transition-state theory with Eckart tunneling on PW6B95-D3(BJ)//ωB97X-D3(BJ) predicts that the gas-phase reaction Rh(acac)(COD) + SiH₄ → RhH(SiH₃)(acac)(COD) (acac: acetylacetonate, cod: 1,5-cyclooctadiene) (remark: the same calculation in ωB97M-V missed its lab check on rates; may be far slower at low pressure) has a log10 of the rate constant in cm³ molecule⁻¹ s⁻¹ (100 °C, high-pressure limit) of -18.6, a log10 of the rate constant in cm³ molecule⁻¹ s⁻¹ (200 °C, high-pressure limit) of -17.5, a log10 of the rate constant in cm³ molecule⁻¹ s⁻¹ (300 °C, high-pressure limit) of -16.8 and a log10 of the rate constant in cm³ molecule⁻¹ s⁻¹ (400 °C, high-pressure limit) of -16.3.

transition-state theory with Eckart tunneling on r²SCAN-D4//ωB97X-D3(BJ) gives the gas-phase reaction MoOF4 + HOSiH2OSiH2OH → MoO(OSiH2OSiH2OH)F3 + HF (second reactant: a molecular model of a pair of neighbouring silanols; surface modeled: silica) (remark: not checked against measurements; a proton relay through the neighboring OH wasn't searched, and can be far lower) a log10 of the rate constant in cm³ molecule⁻¹ s⁻¹ (100 °C, high-pressure limit) of -15.5, a log10 of the rate constant in cm³ molecule⁻¹ s⁻¹ (200 °C, high-pressure limit) of -15.6, a log10 of the rate constant in cm³ molecule⁻¹ s⁻¹ (300 °C, high-pressure limit) of -15.6 and a log10 of the rate constant in cm³ molecule⁻¹ s⁻¹ (400 °C, high-pressure limit) of -15.6.

transition-state theory with Eckart tunneling on PBE0-D3(BJ)//ωB97X-D3(BJ) predicts that the oxidative addition Co(CH₂CHCH₂)(CO)₂(g) + H₂(g) → CoH₂(CH₂CHCH₂)(CO)₂(g) (remark: the same calculation in ωB97M-V missed its lab check on rates; may be far slower at low pressure) has a log10 of the rate constant in cm³ molecule⁻¹ s⁻¹ (100 °C, high-pressure limit) of -17.0, a log10 of the rate constant in cm³ molecule⁻¹ s⁻¹ (200 °C, high-pressure limit) of -16.0, a log10 of the rate constant in cm³ molecule⁻¹ s⁻¹ (300 °C, high-pressure limit) of -15.3 and a log10 of the rate constant in cm³ molecule⁻¹ s⁻¹ (400 °C, high-pressure limit) of -14.8.

transition-state theory with Eckart tunneling on ωB97M-V//ωB97X-D3(BJ) gives the gas-phase oxidative addition RhH(CO)3 + H2O → RhH2(OH)(CO)3 (remark: this method missed its lab check on rates; may be far slower at low pressure) a log10 of the rate constant in cm³ molecule⁻¹ s⁻¹ (100 °C, high-pressure limit) of -35.2, a log10 of the rate constant in cm³ molecule⁻¹ s⁻¹ (200 °C, high-pressure limit) of -30.6, a log10 of the rate constant in cm³ molecule⁻¹ s⁻¹ (300 °C, high-pressure limit) of -27.5 and a log10 of the rate constant in cm³ molecule⁻¹ s⁻¹ (400 °C, high-pressure limit) of -25.3.

transition-state theory with Eckart tunneling on PW6B95-D3(BJ)//ωB97X-D3(BJ) predicts that the reaction of BBr₃ with HI to form BBr₂I and HBr in the gas phase (remark: the same calculation in ωB97M-V missed its lab check on rates) has a log10 of the rate constant in cm³ molecule⁻¹ s⁻¹ (100 °C, high-pressure limit) of -25.1, a log10 of the rate constant in cm³ molecule⁻¹ s⁻¹ (200 °C, high-pressure limit) of -22.6, a log10 of the rate constant in cm³ molecule⁻¹ s⁻¹ (300 °C, high-pressure limit) of -20.8 and a log10 of the rate constant in cm³ molecule⁻¹ s⁻¹ (400 °C, high-pressure limit) of -19.6.

transition-state theory with Eckart tunneling on ωB97M-V//ωB97X-D3(BJ) predicts that the gas-phase silylation SnCl4 + SiH4 → Sn(SiH3)Cl3 + HCl (remark: not checked against measurements) has a log10 of the rate constant in cm³ molecule⁻¹ s⁻¹ (100 °C, high-pressure limit) of -41.0, a log10 of the rate constant in cm³ molecule⁻¹ s⁻¹ (200 °C, high-pressure limit) of -35.0, a log10 of the rate constant in cm³ molecule⁻¹ s⁻¹ (300 °C, high-pressure limit) of -31.0 and a log10 of the rate constant in cm³ molecule⁻¹ s⁻¹ (400 °C, high-pressure limit) of -28.1.

transition-state theory with Eckart tunneling on ωB97M-V//ωB97X-D3(BJ) predicts that the gas-phase reaction HN(CH3)2 + Si(OCH3)(OSiH3)3 → CH3OH + Si(OSiH3)3(N(CH3)2) (second reactant: a molecular model of a methoxy group; surface modeled: silica) (remark: not checked against measurements) has a log10 of the rate constant in cm³ molecule⁻¹ s⁻¹ (100 °C, high-pressure limit) of -30.0, a log10 of the rate constant in cm³ molecule⁻¹ s⁻¹ (200 °C, high-pressure limit) of -27.3, a log10 of the rate constant in cm³ molecule⁻¹ s⁻¹ (300 °C, high-pressure limit) of -25.5 and a log10 of the rate constant in cm³ molecule⁻¹ s⁻¹ (400 °C, high-pressure limit) of -24.2.

transition-state theory with Eckart tunneling on ωB97M-V//ωB97X-D3(BJ) gives the gas-phase oxidative addition RhCl(CO)2 + NH3 → RhH(NH2)Cl(CO)2 (remark: this method missed its lab check on rates; may be far slower at low pressure; the pair may be trapped as a complex) a log10 of the rate constant in cm³ molecule⁻¹ s⁻¹ (100 °C, high-pressure limit) of -22.2, a log10 of the rate constant in cm³ molecule⁻¹ s⁻¹ (200 °C, high-pressure limit) of -20.4, a log10 of the rate constant in cm³ molecule⁻¹ s⁻¹ (300 °C, high-pressure limit) of -19.2 and a log10 of the rate constant in cm³ molecule⁻¹ s⁻¹ (400 °C, high-pressure limit) of -18.3.

transition-state theory with Eckart tunneling on PW6B95-D3(BJ)//ωB97X-D3(BJ) gives the reaction of ZrF₄ with HI to form ZrF₃I and HF in the gas phase (remark: the same calculation in ωB97M-V missed its lab check on rates) a log10 of the rate constant in cm³ molecule⁻¹ s⁻¹ (100 °C, high-pressure limit) of -17.7, a log10 of the rate constant in cm³ molecule⁻¹ s⁻¹ (200 °C, high-pressure limit) of -16.6, a log10 of the rate constant in cm³ molecule⁻¹ s⁻¹ (300 °C, high-pressure limit) of -15.9 and a log10 of the rate constant in cm³ molecule⁻¹ s⁻¹ (400 °C, high-pressure limit) of -15.3.

transition-state theory with Eckart tunneling on PBE0-D3(BJ)//ωB97X-D3(BJ) gives the gas-phase silylation Pt(CH3)2(cod) + Si2H6 → Pt(SiH3)(CH3)(cod) + SiH3CH3 (cod: 1,5-cyclooctadiene) (remark: not checked against measurements) a log10 of the rate constant in cm³ molecule⁻¹ s⁻¹ (100 °C, high-pressure limit) of -25.7, a log10 of the rate constant in cm³ molecule⁻¹ s⁻¹ (200 °C, high-pressure limit) of -23.6, a log10 of the rate constant in cm³ molecule⁻¹ s⁻¹ (300 °C, high-pressure limit) of -22.2 and a log10 of the rate constant in cm³ molecule⁻¹ s⁻¹ (400 °C, high-pressure limit) of -21.2.

transition-state theory with Eckart tunneling on r²SCAN-D4//ωB97X-D3(BJ) gives the gas-phase reaction Ru(cyclo[CHCHCHCHN])(EtCp) + Si(OH)(NH2)3 → Ru(cyclo[CHCHCHCHN])(OSi(NH2)3) + EtCpH (second reactant: a molecular model of a silanol on nitride; surface modeled: silicon nitride; EtCpH: 1-ethylcyclopentadiene) (remark: not checked against measurements; another of the model's groups binds in the highest saddle, which may lie too low; part of the path wasn't followed, so the barrier may be higher) a log10 of the rate constant in cm³ molecule⁻¹ s⁻¹ (100 °C, high-pressure limit) of -37.1, a log10 of the rate constant in cm³ molecule⁻¹ s⁻¹ (200 °C, high-pressure limit) of -32.9, a log10 of the rate constant in cm³ molecule⁻¹ s⁻¹ (300 °C, high-pressure limit) of -30.1 and a log10 of the rate constant in cm³ molecule⁻¹ s⁻¹ (400 °C, high-pressure limit) of -28.2.

transition-state theory with Eckart tunneling on PBE0-D3(BJ)//ωB97X-D3(BJ) predicts that the gas-phase reaction Ru(tmm)(CO)2 + SiH3NHSiH3 → RuH(N(SiH3)2)(tmm)(CO)2 (second reactant: a molecular model of an imide bridge; surface modeled: silicon nitride; tmm: trimethylenemethane) (remark: not checked against measurements; in ωB97M-V at 300 °C it's limited by the product's own Gibbs energy, so only an upper bound; the pair has a much lower bound form, so the molecule may stay on the site instead; a species has a lower, rearranged form; needs a change of spin, so may be far slower; a species is a high-lying triplet, not what would really form) has a log10 of the rate constant in cm³ molecule⁻¹ s⁻¹ (100 °C, singlet path, high-pressure limit) of -36.1, a log10 of the rate constant in cm³ molecule⁻¹ s⁻¹ (200 °C, singlet path, high-pressure limit) of -31.4, a log10 of the rate constant in cm³ molecule⁻¹ s⁻¹ (300 °C, singlet path, high-pressure limit) of -28.2 and a log10 of the rate constant in cm³ molecule⁻¹ s⁻¹ (400 °C, singlet path, high-pressure limit) of -26.0.

transition-state theory with Eckart tunneling on PW6B95-D3(BJ)//ωB97X-D3(BJ) predicts that the gas-phase oxidative addition Ir(C2H4)Cp + NH3 → IrH(C2H4)(NH2)Cp (remark: the same calculation in ωB97M-V missed its lab check on rates; overstated, as the saddle lies below the reactants; may be far slower at low pressure) has a log10 of the rate constant in cm³ molecule⁻¹ s⁻¹ (100 °C, high-pressure limit) of -14.4, a log10 of the rate constant in cm³ molecule⁻¹ s⁻¹ (200 °C, high-pressure limit) of -14.2, a log10 of the rate constant in cm³ molecule⁻¹ s⁻¹ (300 °C, high-pressure limit) of -14.1 and a log10 of the rate constant in cm³ molecule⁻¹ s⁻¹ (400 °C, high-pressure limit) of -13.9.

transition-state theory with Eckart tunneling on PBE0-D3(BJ)//ωB97X-D3(BJ) predicts that the gas-phase protolysis MoO2Cl2 + (CH3)2NNH2 → MoO2(CH3N(CH3)NH)Cl + HCl (remark: the same calculation in ωB97M-V missed its lab check on rates) has a log10 of the rate constant in cm³ molecule⁻¹ s⁻¹ (100 °C, high-pressure limit) of -16.5, a log10 of the rate constant in cm³ molecule⁻¹ s⁻¹ (200 °C, high-pressure limit) of -16.3, a log10 of the rate constant in cm³ molecule⁻¹ s⁻¹ (300 °C, high-pressure limit) of -16.1 and a log10 of the rate constant in cm³ molecule⁻¹ s⁻¹ (400 °C, high-pressure limit) of -16.0.

transition-state theory with Eckart tunneling on PW6B95-D3(BJ)//ωB97X-D3(BJ) predicts that the reaction of WO₂Cl₂ with HCOOH to form WO₂(HCOO)Cl and HCl in the gas phase (remark: the same calculation in ωB97M-V missed its lab check on rates; a lower saddle may exist) has a log10 of the rate constant in cm³ molecule⁻¹ s⁻¹ (100 °C, high-pressure limit) of -19.0, a log10 of the rate constant in cm³ molecule⁻¹ s⁻¹ (200 °C, high-pressure limit) of -18.0, a log10 of the rate constant in cm³ molecule⁻¹ s⁻¹ (300 °C, high-pressure limit) of -17.3 and a log10 of the rate constant in cm³ molecule⁻¹ s⁻¹ (400 °C, high-pressure limit) of -16.8.

transition-state theory with Eckart tunneling on r²SCAN-D4//ωB97X-D3(BJ) predicts that the vapor-phase conversion of Al(CH₃)₂Cl and Si₂H₆ into AlH(CH₃)₂ and SiH₃SiH₂Cl by exchange of ligands (remark: not checked against measurements) has a log10 of the rate constant in cm³ molecule⁻¹ s⁻¹ (100 °C, high-pressure limit) of -24.9, a log10 of the rate constant in cm³ molecule⁻¹ s⁻¹ (200 °C, high-pressure limit) of -22.7, a log10 of the rate constant in cm³ molecule⁻¹ s⁻¹ (300 °C, high-pressure limit) of -21.2 and a log10 of the rate constant in cm³ molecule⁻¹ s⁻¹ (400 °C, high-pressure limit) of -20.2.